Computed values

DFT-PBEsol gives AlCoMg3PtY3 (P-6) (remark: doubtful) a density of states N(E) averaged over approximately EF ± 0.2 eV of 0.937 states/eV per atom.